Ba2GaSn3 in Cm / r²SCAN / shear modulus of elasticity 25.5 GPa / modulus of elasticity 62.3 GPa / Poisson's ratio σ 0.22 / density ρ 5.71 g cm⁻³ / B 36.9 GPa / universal anisotropy 1.1
GaCo4Ti2Ge in #166 / r²SCAN / shear modulus of elasticity 99.0 GPa / modulus of elasticity 254 GPa / Poisson's ratio σ 0.28 / density ρ 8.07 g cm⁻³ / B 195 GPa / universal anisotropy 0.48